Simulation summary

Crystal	Space group	System	Theory	Result
SnAgNi2	Cmcm	-	r²SCAN	dimensionless electron–phonon coupling λ_el-ph 0.327; 300 K electron mean free path 8.150 nm
RuPdGa2	P4/mmm	-	PET-MAD-S 1.6 (machine-learned potential)	volume per atom 13.8 A^3/atom
CuSr2	I4/mmm	in the unit cell of Sr2Au	rMS-RPBEl	computed energy gap 0.00 eV
InGa4Sb5	R3m	at 6 GPa	PBEsol	lowest zone-center optical phonon frequency (negative if imaginary) 18.88 cm⁻¹